Calculated properties

* ScIn2Al (P4/mmm), in the YIn2Al lattice: r2SCAN (remark: without LO-TO splitting) highest Γ-point phonon frequency 201 1/cm
* ScGaN2 (Cm), uniaxial ε_[010] = +2%, ε_⊥ = 0: PBEsol calculated lowest direct bandgap 1.669 eV